Calculated properties

SbTe2 (space group P-3m1, No. 164) was studied in r2SCAN+D4, where its magnetic moment equals 0.00 μB per atom.

Within r2SCAN+rVV10, Sn4AsSe3 (space group Pm-3m, No. 221) is found to have a magnetic moment of 0.00 μB per atom.

delafossite CuInO2 (space group R-3m) was studied in r²SCAN, where its formation energy equals -1.33 eV per atom.

GeCOF6 (space group P1, No. 1) was studied in rev-vdW-DF2, where its formation energy equals -2.02 eV per atom.

Within PBEsol, ScNbC2 (space group R-3m, No. 166) is found to have a bulk modulus of 240 GPa.

Within PBEsol, with the gap widened to HSE06's, BeP2 (space group P21/c) (carriers: electrons) is found to have an electronic permittivity with the gap widened to HSE06's of 8.2 and a static permittivity with the gap widened to HSE06's of 8.5.

A (11-1)-oriented surface of YScO2(O2) (space group Cm, No. 8) was studied in r²SCAN, where its surface energy equals 0.91 J/m².

La4Y2O9 (space group C2/m, No. 12) was studied in r²SCAN, where its formation energy equals -3.73 eV per atom.

Within r²SCAN, a (102)-oriented surface of Be2PoSe (space group I-42d, No. 122) is found to have a surface energy of 0.39 J/m².

Within PBEsol, Ge4S5 (space group P-3m1, No. 164) is found to have a bulk modulus of 39 GPa.

A (0001)-oriented surface of ScSbS3 (space group R3m, No. 160) was studied in r2SCAN+rVV10 (remark: may be polar), where its surface energy equals 0.21 J/m².

NaTl2BiF6 (space group P21/c, No. 14) was studied in HSE06, where its computed band gap equals 5.25 eV.

Within r²SCAN, K5Na2LiSi8 (space group P212121, No. 19) is found to have a volume of 28.4 Å³ per atom.

Within HSE06, Tl2PbTeCl2 (space group I4/mmm, No. 139) is found to have a density-of-states mass of the electrons in HSE06 of 0.52 mₑ, a complexity factor of the electrons in HSE06 of 7.7, an electron mass in HSE06, in the lightest direction of 0.09 mₑ, an electron mass in HSE06, in the heaviest direction of 1.18 mₑ, a least vertical distance from the electrons' band to the next, near its edge, in HSE06 of 0.63 eV and an assured complexity factor of the electrons in HSE06 of 7.7.

ZnIn2GeN4 (space group Pmn21) was studied in r2SCAN+rVV10, where its density equals 6.63 g/cm³, its energy above competing phases equals 21 meV/atom and its cohesive energy equals 4.03 eV/atom.

PbSn3O8 (space group P2) (carriers: both) was studied in HSE06 with spin-orbit coupling where it matters, over all directions, where its electron effective mass equals 0.20 electron masses.